First-principles data

Within r2SCAN+rVV10, orthorhombic KTl₂VO₄ (Pmn2₁, orthorhombic) is found to have a mh* along a of 0.89 m₀, a m*h,∥c of 1.8 m₀ and a b-axis hole effective mass of 12 m₀.